PBEsol predicts that Si substituting for Ti at the (131) twin boundary in C54 TiSi2 (1.37 solute atoms per nm², with a the shortest axis and c the longest) (remark: not checked against measurements) has a most-stable-site segregation energy, bulk TiSi2 same-site reference, negative when bound of -1.17 eV.